DFT results

Within r²SCAN, TaFe6Ge6 in #191 is found to have a calculated band-gap energy of 0.0 eV.